Relaxed structures from a DFT study of these cases:
- bis(ethylcyclopentadienyl)ruthenium adsorbed on a full inhibitor layer of methanesulfonic acid (bound by MeSO3H → CH3SO3* + ½ H2; 5.6 per nm²) on bare TiN(100)
- the reaction Ru(EtCp)2 → C14H17Ru* + H* (by C-H scission, on the surface's metal atoms; Ru(EtCp)2 = bis(ethylcyclopentadienyl)ruthenium) at a full inhibitor layer of methanesulfonic acid (bound by MeSO3H → CH3SO3* + ½ H2; 5.6 per nm²) on bare TiN(100)
- bis(ethylcyclopentadienyl)ruthenium adsorbed on a full inhibitor layer of methanesulfonic acid (bound by MeSO3H → CH3SO3* + ½ H2; 5.6 per nm²), less one molecule per cell, on bare TiN(100)
- the reaction [CH3O3S]* + Ru(EtCp)2 → EtCp* + [CH3O3S]Ru(EtCp)* (Ru(EtCp)2 = bis(ethylcyclopentadienyl)ruthenium) at a full inhibitor layer of methanesulfonic acid (bound by MeSO3H → CH3SO3* + ½ H2; 5.6 per nm²), less one molecule per cell, on bare TiN(100)

They can include metastable forms and reference structures, such as a clean host or a free molecule. Learned potentials proposed many of the starting structures, and made any amorphous part.

A slab (C24H48N80O30RuS10Ti80), relaxed in r2SCAN+rVV10 with the first 80 atoms held:
273
Lattice="13.3585 0 0 0 13.3585 0 0 0 30" pbc="T T F"
N 0 0 6
N 6.679 0 6
Ti 4.676 0.668 6
Ti 11.355 0.668 6
N 2.672 1.336 6
N 9.351 1.336 6
Ti 0.668 2.004 6
Ti 7.347 2.004 6
N 5.343 2.672 6
N 12.023 2.672 6
Ti 3.34 3.34 6
Ti 10.019 3.34 6
N 1.336 4.008 6
N 8.015 4.008 6
Ti 6.011 4.676 6
Ti 12.691 4.676 6
N 4.008 5.343 6
N 10.687 5.343 6
Ti 2.004 6.011 6
Ti 8.683 6.011 6
N 0 6.679 6
N 6.679 6.679 6
Ti 4.676 7.347 6
Ti 11.355 7.347 6
N 2.672 8.015 6
N 9.351 8.015 6
Ti 0.668 8.683 6
Ti 7.347 8.683 6
N 5.343 9.351 6
N 12.023 9.351 6
Ti 3.34 10.019 6
Ti 10.019 10.019 6
N 1.336 10.687 6
N 8.015 10.687 6
Ti 6.011 11.355 6
Ti 12.691 11.355 6
N 4.008 12.023 6
N 10.687 12.023 6
Ti 2.004 12.691 6
Ti 8.683 12.691 6
Ti 0 0 8.112
Ti 6.679 0 8.112
N 4.676 0.668 8.112
N 11.355 0.668 8.112
Ti 2.672 1.336 8.112
Ti 9.351 1.336 8.112
N 0.668 2.004 8.112
N 7.347 2.004 8.112
Ti 5.343 2.672 8.112
Ti 12.023 2.672 8.112
N 3.34 3.34 8.112
N 10.019 3.34 8.112
Ti 1.336 4.008 8.112
Ti 8.015 4.008 8.112
N 6.011 4.676 8.112
N 12.691 4.676 8.112
Ti 4.008 5.343 8.112
Ti 10.687 5.343 8.112
N 2.004 6.011 8.112
N 8.683 6.011 8.112
Ti 0 6.679 8.112
Ti 6.679 6.679 8.112
N 4.676 7.347 8.112
N 11.355 7.347 8.112
Ti 2.672 8.015 8.112
Ti 9.351 8.015 8.112
N 0.668 8.683 8.112
N 7.347 8.683 8.112
Ti 5.343 9.351 8.112
Ti 12.023 9.351 8.112
N 3.34 10.019 8.112
N 10.019 10.019 8.112
Ti 1.336 10.687 8.112
Ti 8.015 10.687 8.112
N 6.011 11.355 8.112
N 12.691 11.355 8.112
Ti 4.008 12.023 8.112
Ti 10.687 12.023 8.112
N 2.004 12.691 8.112
N 8.683 12.691 8.112
Ti 4.677 0.664 10.224
Ti 11.353 0.671 10.227
Ti 0.669 2.001 10.224
Ti 7.346 2.007 10.226
Ti 3.338 3.343 10.226
Ti 10.021 3.336 10.225
Ti 6.013 4.673 10.224
Ti 12.689 4.679 10.227
Ti 2.006 6.008 10.224
Ti 8.681 6.015 10.226
Ti 11.357 7.344 10.224
Ti 4.674 7.351 10.227
Ti 0.666 8.686 10.227
Ti 7.349 8.68 10.225
Ti 3.341 10.015 10.225
Ti 10.017 10.022 10.227
Ti 6.01 11.358 10.227
Ti 12.692 11.351 10.224
Ti 2.002 12.694 10.227
Ti 8.685 12.687 10.224
N 6.681 0.001 10.256
N 13.357 -0.001 10.256
N 2.673 1.337 10.256
N 9.349 1.335 10.257
N 5.342 2.671 10.256
N 12.024 2.673 10.258
N 1.334 4.007 10.257
N 8.017 4.009 10.256
N 4.009 5.345 10.257
N 10.685 5.343 10.256
N 0.002 6.68 10.257
N 6.677 6.679 10.257
N 2.67 8.014 10.257
N 9.353 8.016 10.257
N 12.021 9.35 10.257
N 5.345 9.352 10.257
N 1.338 10.688 10.257
N 8.013 10.686 10.257
N 4.006 12.022 10.257
N 10.689 12.023 10.256
N 4.684 0.65 12.288
N 11.346 0.686 12.295
N 0.677 1.986 12.288
N 7.338 2.022 12.293
N 10.028 3.322 12.29
N 3.331 3.358 12.293
N 6.02 4.658 12.287
N 12.681 4.694 12.294
N 2.013 5.994 12.289
N 8.673 6.031 12.291
N 11.363 7.33 12.288
N 4.667 7.366 12.294
N 0.659 8.701 12.294
N 7.356 8.666 12.289
N 3.348 10.001 12.289
N 10.01 10.037 12.294
N 12.7 11.337 12.287
N 6.002 11.373 12.294
N 1.995 12.709 12.294
N 8.692 12.673 12.289
Ti 6.681 0.001 12.365
Ti 2.674 1.337 12.366
Ti 9.349 1.334 12.366
Ti 5.342 2.671 12.366
Ti 12.026 2.673 12.368
Ti 1.334 4.007 12.367
Ti 8.016 4.008 12.365
Ti 4.01 5.344 12.368
Ti 10.685 5.343 12.366
Ti 0.002 6.68 12.368
Ti 6.677 6.678 12.368
Ti 2.67 8.014 12.368
Ti 9.353 8.017 12.368
Ti 12.021 9.349 12.368
Ti 5.346 9.352 12.368
Ti 1.338 10.688 12.368
Ti 8.013 10.686 12.368
Ti 4.005 12.022 12.367
Ti 10.689 12.023 12.364
Ti 13.357 13.357 12.364
O 6.926 0.111 14.391
O 9.105 1.204 14.391
O 2.921 1.452 14.387
O 5.103 2.54 14.387
O 12.281 2.784 14.391
O 1.098 3.879 14.391
O 8.259 4.13 14.383
O 10.439 5.227 14.383
O 4.259 5.457 14.389
O 6.44 6.545 14.391
O 0.25 6.792 14.391
O 2.429 7.884 14.39
O 9.6 8.13 14.393
O 11.781 9.218 14.392
O 5.595 9.467 14.391
O 7.775 10.557 14.392
O 1.586 10.802 14.391
O 3.767 11.891 14.39
O 10.938 12.125 14.388
O 13.119 13.219 14.388
S 7.955 0.778 15.242
S 3.95 2.12 15.239
S 13.311 3.446 15.246
S 9.296 4.783 15.237
S 5.287 6.124 15.244
S 1.28 7.459 15.244
S 10.632 8.793 15.245
S 6.624 10.131 15.245
S 2.616 11.468 15.243
S 11.967 12.796 15.237
H 10.353 2.745 15.725
H 4.968 0.066 15.791
H 0.978 1.393 15.78
H 6.317 4.079 15.801
H 2.308 5.41 15.788
H 11.657 6.741 15.787
H 7.649 8.08 15.788
H 3.641 9.418 15.788
H 12.988 10.749 15.8
H 8.999 12.097 15.796
O 11.427 0.51 16.024
O 7.418 1.846 16.038
O 3.418 3.19 16.032
O 12.776 4.509 16.049
O 4.752 7.196 16.033
O 0.745 8.526 16.04
O 10.1 9.86 16.045
O 6.09 11.198 16.043
O 2.083 12.536 16.04
O 8.764 5.839 16.053
C 4.557 0.907 16.343
C 0.568 2.228 16.341
C 9.92 3.555 16.305
C 1.89 6.244 16.346
C 11.24 7.575 16.345
C 7.232 8.914 16.346
C 3.224 10.252 16.346
C 12.573 11.59 16.35
C 8.563 12.926 16.348
C 5.89 4.913 16.354
H 5.328 1.4 16.928
H 1.338 2.716 16.933
H 9.088 3.205 16.907
H 10.671 4.043 16.92
H 5.038 4.592 16.947
H 1.041 5.924 16.944
H 2.654 6.734 16.944
H 10.39 7.255 16.943
H 12.004 8.063 16.945
H 6.382 8.595 16.944
H 7.997 9.403 16.944
H 2.373 9.934 16.943
H 3.988 10.741 16.944
H 13.341 12.084 16.94
H 7.71 12.597 16.937
H 9.312 0.069 16.958
H 3.711 0.598 16.953
H 13.086 1.914 16.955
H 6.646 5.405 16.961
H 11.724 11.28 16.954
H 11.052 1.606 18.009
H 7.457 2.723 18.319
H 8.573 5.169 18.548
H 12.073 3.997 18.767
H 6.105 0.787 18.989
C 11.19 1.952 19.022
C 7.735 3.209 19.243
H 7.755 0.238 19.274
H 9.882 12.906 19.305
C 11.73 3.211 19.424
C 8.324 4.506 19.364
H 12.325 12.323 19.473
C 6.785 0.397 19.748
H 6.398 12.79 20.075
C 10.891 1.188 20.195
Ru 9.697 3.029 20.201
C 10.449 13.12 20.216
H 11.309 11.12 20.28
C 11.639 12.161 20.307
C 7.563 2.663 20.556
C 8.515 4.772 20.754
C 6.914 1.364 20.917
C 11.764 3.235 20.852
H 9.768 12.951 21.056
H 8.934 5.672 21.176
H 12.198 12.319 21.231
H 5.917 1.57 21.328
C 11.248 1.99 21.325
C 8.052 3.637 21.485
H 12.123 4.048 21.464
H 7.483 0.899 21.728
H 11.152 1.695 22.36
H 8.051 3.531 22.56

A slab (C24H48N80O30RuS10Ti80), relaxed in r2SCAN+rVV10 with the first 80 atoms held:
273
Lattice="13.3585 0 0 0 13.3585 0 0 0 30" pbc="T T F"
N 0 0 6
N 6.679 0 6
Ti 4.676 0.668 6
Ti 11.355 0.668 6
N 2.672 1.336 6
N 9.351 1.336 6
Ti 0.668 2.004 6
Ti 7.347 2.004 6
N 5.343 2.672 6
N 12.023 2.672 6
Ti 3.34 3.34 6
Ti 10.019 3.34 6
N 1.336 4.008 6
N 8.015 4.008 6
Ti 6.011 4.676 6
Ti 12.691 4.676 6
N 4.008 5.343 6
N 10.687 5.343 6
Ti 2.004 6.011 6
Ti 8.683 6.011 6
N 0 6.679 6
N 6.679 6.679 6
Ti 4.676 7.347 6
Ti 11.355 7.347 6
N 2.672 8.015 6
N 9.351 8.015 6
Ti 0.668 8.683 6
Ti 7.347 8.683 6
N 5.343 9.351 6
N 12.023 9.351 6
Ti 3.34 10.019 6
Ti 10.019 10.019 6
N 1.336 10.687 6
N 8.015 10.687 6
Ti 6.011 11.355 6
Ti 12.691 11.355 6
N 4.008 12.023 6
N 10.687 12.023 6
Ti 2.004 12.691 6
Ti 8.683 12.691 6
Ti 0 0 8.112
Ti 6.679 0 8.112
N 4.676 0.668 8.112
N 11.355 0.668 8.112
Ti 2.672 1.336 8.112
Ti 9.351 1.336 8.112
N 0.668 2.004 8.112
N 7.347 2.004 8.112
Ti 5.343 2.672 8.112
Ti 12.023 2.672 8.112
N 3.34 3.34 8.112
N 10.019 3.34 8.112
Ti 1.336 4.008 8.112
Ti 8.015 4.008 8.112
N 6.011 4.676 8.112
N 12.691 4.676 8.112
Ti 4.008 5.343 8.112
Ti 10.687 5.343 8.112
N 2.004 6.011 8.112
N 8.683 6.011 8.112
Ti 0 6.679 8.112
Ti 6.679 6.679 8.112
N 4.676 7.347 8.112
N 11.355 7.347 8.112
Ti 2.672 8.015 8.112
Ti 9.351 8.015 8.112
N 0.668 8.683 8.112
N 7.347 8.683 8.112
Ti 5.343 9.351 8.112
Ti 12.023 9.351 8.112
N 3.34 10.019 8.112
N 10.019 10.019 8.112
Ti 1.336 10.687 8.112
Ti 8.015 10.687 8.112
N 6.011 11.355 8.112
N 12.691 11.355 8.112
Ti 4.008 12.023 8.112
Ti 10.687 12.023 8.112
N 2.004 12.691 8.112
N 8.683 12.691 8.112
Ti 4.677 0.665 10.224
Ti 11.354 0.672 10.227
Ti 0.67 2.001 10.225
Ti 7.346 2.008 10.227
Ti 3.338 3.343 10.227
Ti 10.021 3.337 10.225
Ti 6.013 4.672 10.224
Ti 12.689 4.679 10.227
Ti 2.005 6.008 10.224
Ti 8.681 6.015 10.226
Ti 11.356 7.344 10.224
Ti 4.674 7.351 10.227
Ti 0.666 8.686 10.227
Ti 7.349 8.68 10.224
Ti 3.341 10.016 10.224
Ti 10.017 10.022 10.227
Ti 6.009 11.358 10.226
Ti 12.692 11.351 10.224
Ti 2.002 12.694 10.227
Ti 8.685 12.687 10.224
N 6.681 0.001 10.256
N 13.357 -0.001 10.257
N 2.673 1.337 10.258
N 9.35 1.335 10.256
N 5.342 2.671 10.257
N 12.025 2.673 10.258
N 1.334 4.007 10.258
N 8.017 4.008 10.257
N 4.009 5.344 10.257
N 10.685 5.343 10.257
N 0.001 6.68 10.257
N 6.677 6.679 10.257
N 2.67 8.014 10.257
N 9.352 8.016 10.257
N 5.345 9.352 10.257
N 12.021 9.35 10.257
N 1.337 10.688 10.257
N 8.013 10.686 10.257
N 4.006 12.022 10.257
N 10.689 12.023 10.256
N 4.684 0.651 12.289
N 11.346 0.686 12.294
N 0.677 1.986 12.289
N 7.338 2.022 12.294
N 10.028 3.322 12.29
N 3.331 3.358 12.294
N 6.02 4.658 12.289
N 12.682 4.694 12.295
N 2.012 5.994 12.289
N 8.673 6.03 12.292
N 11.363 7.33 12.289
N 4.666 7.366 12.293
N 0.658 8.702 12.294
N 7.356 8.666 12.289
N 3.348 10.002 12.289
N 10.009 10.037 12.294
N 12.699 11.337 12.288
N 6.002 11.373 12.293
N 1.995 12.709 12.294
N 8.692 12.672 12.286
Ti 6.681 0 12.362
Ti 13.357 -0.001 12.366
Ti 2.675 1.337 12.369
Ti 9.35 1.334 12.363
Ti 5.342 2.671 12.368
Ti 12.026 2.673 12.369
Ti 1.335 4.006 12.368
Ti 8.017 4.008 12.368
Ti 4.009 5.344 12.367
Ti 10.685 5.343 12.367
Ti 0.002 6.68 12.368
Ti 6.677 6.678 12.368
Ti 2.669 8.014 12.367
Ti 9.353 8.016 12.367
Ti 12.02 9.349 12.368
Ti 5.346 9.353 12.367
Ti 1.338 10.688 12.367
Ti 8.013 10.686 12.367
Ti 4.005 12.021 12.367
Ti 10.689 12.023 12.365
O 6.931 0.106 14.385
O 9.114 1.194 14.387
O 2.924 1.451 14.393
O 5.104 2.541 14.392
O 12.281 2.785 14.394
O 1.103 3.871 14.394
O 8.262 4.126 14.389
O 10.439 5.227 14.385
O 4.253 5.46 14.388
O 6.435 6.549 14.389
O 0.25 6.792 14.391
O 2.428 7.885 14.39
O 9.599 8.127 14.393
O 11.778 9.219 14.392
O 5.594 9.468 14.391
O 7.775 10.555 14.392
O 1.587 10.8 14.39
O 3.767 11.89 14.391
O 10.938 12.131 14.389
O 13.117 13.225 14.39
S 7.96 0.774 15.234
S 3.957 2.111 15.247
S 13.312 3.448 15.248
S 9.298 4.782 15.243
S 5.28 6.132 15.24
S 1.279 7.459 15.244
S 10.629 8.792 15.245
S 6.624 10.129 15.245
S 2.616 11.466 15.243
S 11.969 12.794 15.241
H 10.34 2.734 15.734
H 4.982 0.054 15.778
H 0.963 1.391 15.802
H 6.307 4.09 15.8
H 2.306 5.409 15.791
H 11.658 6.742 15.789
H 7.648 8.076 15.788
H 3.641 9.416 15.79
H 13.013 10.752 15.778
H 8.985 12.085 15.794
O 11.433 0.501 16.04
O 7.424 1.848 16.021
O 12.781 4.519 16.044
O 4.744 7.207 16.025
O 0.744 8.527 16.039
O 10.095 9.858 16.045
O 6.092 11.196 16.044
O 2.081 12.534 16.039
O 3.427 3.174 16.053
O 8.765 5.837 16.059
C 4.568 0.887 16.34
C 9.934 3.559 16.312
C 1.889 6.245 16.348
C 11.239 7.576 16.347
C 7.231 8.911 16.346
C 3.223 10.251 16.346
C 12.578 11.576 16.338
C 8.561 12.922 16.345
C 0.555 2.233 16.355
C 5.884 4.927 16.352
H 9.319 0.056 16.948
H 3.721 0.569 16.943
H 5.336 1.373 16.938
H 1.327 2.719 16.948
H 10.712 4.047 16.894
H 1.04 5.928 16.948
H 2.655 6.736 16.944
H 10.389 7.255 16.945
H 12.003 8.066 16.946
H 6.38 8.593 16.944
H 7.996 9.399 16.945
H 2.373 9.933 16.945
H 3.988 10.74 16.944
H 11.724 11.238 16.92
H 7.707 12.604 16.938
H 13.065 1.928 16.964
H 9.119 3.232 16.95
H 5.036 4.609 16.954
H 6.643 5.42 16.953
H 13.328 12.067 16.954
H 7.295 3.014 17.967
H 10.695 1.507 18.091
H 8.453 5.346 18.722
C 7.439 3.365 18.978
C 10.732 1.796 19.132
H 11.775 3.781 19.07
H 11.355 12.12 19.14
H 4.491 2.176 19.204
H 6.585 0.759 19.294
H 8.979 12.961 19.273
C 8.044 4.595 19.382
C 11.314 2.993 19.649
H 10.28 10.934 19.893
C 10.724 11.925 20.009
H 4.211 0.656 20.064
C 4.759 1.6 20.092
C 7.034 2.647 20.148
C 9.648 13.007 20.137
C 10.245 1.015 20.23
C 6.271 1.363 20.152
Ru 9.198 2.928 20.196
C 8.011 4.647 20.81
H 11.369 11.912 20.889
H 6.522 0.787 21.048
H 4.421 2.164 20.964
H 9.029 12.819 21.019
C 11.194 2.96 21.072
C 7.388 3.45 21.28
C 10.54 1.741 21.429
H 8.388 5.45 21.424
H 11.54 3.72 21.756
H 7.21 3.19 22.314
H 10.303 1.416 22.431

A slab (C23H45N80O27RuS9Ti80), relaxed in r2SCAN+rVV10 with the first 80 atoms held:
265
Lattice="13.3585 0 0 0 13.3585 0 0 0 30" pbc="T T F"
N 0 0 6
N 6.679 0 6
Ti 4.676 0.668 6
Ti 11.355 0.668 6
N 2.672 1.336 6
N 9.351 1.336 6
Ti 0.668 2.004 6
Ti 7.347 2.004 6
N 5.343 2.672 6
N 12.023 2.672 6
Ti 3.34 3.34 6
Ti 10.019 3.34 6
N 1.336 4.008 6
N 8.015 4.008 6
Ti 6.011 4.676 6
Ti 12.691 4.676 6
N 4.008 5.343 6
N 10.687 5.343 6
Ti 2.004 6.011 6
Ti 8.683 6.011 6
N 0 6.679 6
N 6.679 6.679 6
Ti 4.676 7.347 6
Ti 11.355 7.347 6
N 2.672 8.015 6
N 9.351 8.015 6
Ti 0.668 8.683 6
Ti 7.347 8.683 6
N 5.343 9.351 6
N 12.023 9.351 6
Ti 3.34 10.019 6
Ti 10.019 10.019 6
N 1.336 10.687 6
N 8.015 10.687 6
Ti 6.011 11.355 6
Ti 12.691 11.355 6
N 4.008 12.023 6
N 10.687 12.023 6
Ti 2.004 12.691 6
Ti 8.683 12.691 6
Ti 0 0 8.112
Ti 6.679 0 8.112
N 4.676 0.668 8.112
N 11.355 0.668 8.112
Ti 2.672 1.336 8.112
Ti 9.351 1.336 8.112
N 0.668 2.004 8.112
N 7.347 2.004 8.112
Ti 5.343 2.672 8.112
Ti 12.023 2.672 8.112
N 3.34 3.34 8.112
N 10.019 3.34 8.112
Ti 1.336 4.008 8.112
Ti 8.015 4.008 8.112
N 6.011 4.676 8.112
N 12.691 4.676 8.112
Ti 4.008 5.343 8.112
Ti 10.687 5.343 8.112
N 2.004 6.011 8.112
N 8.683 6.011 8.112
Ti 0 6.679 8.112
Ti 6.679 6.679 8.112
N 4.676 7.347 8.112
N 11.355 7.347 8.112
Ti 2.672 8.015 8.112
Ti 9.351 8.015 8.112
N 0.668 8.683 8.112
N 7.347 8.683 8.112
Ti 5.343 9.351 8.112
Ti 12.023 9.351 8.112
N 3.34 10.019 8.112
N 10.019 10.019 8.112
Ti 1.336 10.687 8.112
Ti 8.015 10.687 8.112
N 6.011 11.355 8.112
N 12.691 11.355 8.112
Ti 4.008 12.023 8.112
Ti 10.687 12.023 8.112
N 2.004 12.691 8.112
N 8.683 12.691 8.112
Ti 4.677 0.664 10.228
Ti 11.349 0.666 10.232
Ti 0.668 1.998 10.229
Ti 7.347 2.01 10.231
Ti 3.337 3.343 10.23
Ti 10.025 3.339 10.226
Ti 6.011 4.673 10.226
Ti 12.692 4.676 10.225
Ti 1.999 6.006 10.228
Ti 8.673 5.998 10.22
Ti 4.669 7.349 10.229
Ti 11.367 7.324 10.216
N 9.351 8.016 10.237
Ti 0.685 8.683 10.22
Ti 7.331 8.684 10.219
N 12.022 9.351 10.235
Ti 3.346 10.019 10.227
Ti 10.005 10.044 10.225
Ti 6.018 11.36 10.234
Ti 12.7 11.368 10.22
Ti 2.004 12.695 10.229
Ti 8.683 12.688 10.227
N -0.001 0.003 10.258
N 6.682 0.003 10.262
N 2.673 1.337 10.26
N 9.35 1.336 10.26
N 5.342 2.671 10.26
N 12.024 2.67 10.261
N 1.334 4.005 10.261
N 8.016 4.005 10.257
N 4.007 5.344 10.26
N 10.685 5.34 10.251
N 0.004 6.68 10.253
N 6.675 6.679 10.256
N 2.673 8.013 10.258
N 5.342 9.354 10.259
N 1.34 10.688 10.255
N 8.011 10.686 10.257
N 4.009 12.023 10.26
N 10.688 12.026 10.255
Ti 9.358 8.018 12.225
Ti 12.014 9.348 12.221
N 4.686 0.652 12.293
N 11.345 0.682 12.304
N 0.675 1.985 12.296
N 7.341 2.025 12.299
N 10.03 3.325 12.289
N 3.328 3.359 12.296
N 6.02 4.661 12.293
N 12.68 4.694 12.289
N 2.007 5.994 12.293
N 8.675 6.038 12.292
N 4.664 7.367 12.295
N 11.35 7.356 12.328
N 0.652 8.704 12.293
N 7.362 8.663 12.291
N 3.348 10.002 12.293
N 10.024 10.007 12.349
N 12.697 11.329 12.293
N 6.008 11.374 12.307
N 1.995 12.708 12.296
N 8.694 12.672 12.292
Ti 6.687 0.001 12.373
Ti 2.671 1.337 12.371
Ti 9.354 1.336 12.371
Ti 5.344 2.672 12.37
Ti 12.022 2.671 12.375
Ti 1.329 4.008 12.375
Ti 8.024 4.016 12.364
Ti 4.005 5.346 12.37
Ti 10.693 5.355 12.356
Ti 6.673 6.68 12.365
Ti 13.349 6.686 12.363
Ti 2.662 8.015 12.369
Ti 5.351 9.353 12.368
Ti 1.341 10.688 12.361
Ti 8.023 10.677 12.369
Ti 4.009 12.022 12.37
Ti 10.685 12.01 12.362
Ti 13.348 13.35 12.365
O 6.944 0.139 14.403
O 9.133 1.217 14.407
O 2.922 1.455 14.396
O 5.101 2.55 14.394
O 12.256 2.781 14.404
O 1.077 3.881 14.401
O 8.297 4.155 14.387
O 10.493 5.241 14.375
O 4.245 5.466 14.401
O 6.417 6.571 14.388
O 0.197 6.797 14.39
O 2.394 7.874 14.393
O 5.619 9.468 14.4
O 7.825 10.522 14.416
O 1.589 10.803 14.387
O 3.765 11.898 14.4
O 10.907 12.089 14.408
O 13.093 13.189 14.407
H 11.457 8.603 14.77
H 9.797 8.053 15.066
S 3.952 2.123 15.247
S 9.311 4.88 15.206
S 5.275 6.138 15.246
S 1.22 7.484 15.229
S 2.617 11.46 15.246
S 7.969 0.816 15.251
S 13.293 3.441 15.257
S 6.645 10.13 15.253
S 11.962 12.729 15.255
C 10.612 8.667 15.467
H 10.272 9.703 15.51
H 12.952 10.621 15.653
H 4.983 0.073 15.783
H 0.969 1.383 15.767
H 6.332 4.098 15.776
H 2.241 5.461 15.85
H 7.657 8.075 15.823
H 3.645 9.402 15.764
H 8.959 12.126 15.819
H 10.286 2.863 15.9
O 8.772 6.022 15.891
O 7.44 1.896 16.033
O 3.419 3.189 16.047
O 0.663 8.587 15.964
O 6.118 11.212 16.033
O 11.452 0.395 16.121
O 12.764 4.495 16.074
O 4.74 7.199 16.051
O 2.074 12.513 16.059
C 4.564 0.904 16.345
C 0.55 2.208 16.336
C 5.911 4.927 16.34
C 3.23 10.23 16.332
C 12.555 11.426 16.265
C 9.867 3.733 16.404
C 1.816 6.31 16.382
C 7.256 8.927 16.365
C 8.553 12.965 16.378
H 11.306 7.064 16.719
C 11.085 8.13 16.821
H 3.715 0.581 16.942
H 5.328 1.393 16.945
H 13.06 1.877 16.93
H 1.313 2.69 16.943
H 6.676 5.43 16.929
H 2.383 9.905 16.932
H 3.998 10.712 16.933
H 11.703 11.087 16.851
H 13.337 11.835 16.901
H 9.322 0.087 16.976
H 8.996 3.454 16.994
H 10.624 4.242 16.994
H 5.075 4.595 16.951
H 0.963 6.005 16.983
H 2.578 6.818 16.967
H 6.423 8.616 16.991
H 8.027 9.416 16.96
H 7.695 12.658 16.97
H 12.033 8.612 17.06
C 10.15 8.341 17.971
H 9.137 6.369 18.206
H 12.459 5.412 18.532
C 9.268 7.378 18.561
H 10.529 10.483 18.551
C 9.999 9.558 18.724
H 11.43 3.265 19.166
H 0.195 7.844 19.286
H 10.307 4.568 19.591
C 12.39 5.159 19.594
C 8.593 7.986 19.663
C 11.285 4.134 19.811
C 9.042 9.337 19.764
H 13.355 4.707 19.859
Ru 10.75 7.995 20.027
C 12.891 7.658 20.12
H 7.866 7.511 20.303
C 12.221 6.42 20.384
H 8.719 10.063 20.494
H 11.268 3.78 20.843
C 12.528 8.599 21.133
H 12.873 9.619 21.206
C 11.439 6.611 21.571
H 10.81 5.869 22.039
C 11.628 7.95 22.03
H 11.171 8.393 22.902
